DFT results

2H delafossite AlAgO2 by PBEsol → B0 171 GPa
BSe (Cmc21, no. 36) by r2SCAN+rVV10 → B0 46 GPa
cesium ruthenium arsenide CsRu2As2 (I4/mmm, no. 139) by r2SCAN → B0 43 GPa
W5Nb4Ta12NaTe2 (P4/mmm, no. 123) by r2SCAN → B0 144 GPa
CoIrGa2 (Fm-3m), no spin by r2SCAN → B0 220 GPa
titanium silicide Ti2Si (P-62m, no. 189) by r2SCAN → B0 147 GPa
K2PbHgS4 (I-42m) by r2SCAN+rVV10 → B0 28 GPa
AgAlP2S6 (C2) by r2SCAN → B0 26 GPa
CoHf3Te6 (R-3) by r2SCAN → B0 46 GPa
manganese aluminum boride Mn5Al2B2 (Cmce, no. 64) by r2SCAN → B0 122 GPa
ZnInO(PO4) (Pnnm) by r2SCAN+rVV10 → B0 87 GPa
CaTiB2O6 (R-3, no. 148) by r2SCAN → B0 132 GPa
gadolinium zirconium niobium oxide GdZr6NbO16 (P1, no. 1) by r2SCAN → B0 150 GPa
calcium cadmium oxide Ca5Cd3O8 (R-3m, no. 166) by r2SCAN+rVV10 → B0 132 GPa
copper gallium aluminum telluride Cu2GaAlTe4 (I-4, no. 82) by r2SCAN+rVV10 → B0 58 GPa
sodium holmium selenide NaHoSe2 (R-3m, no. 166) by r2SCAN+rVV10 → B0 45 GPa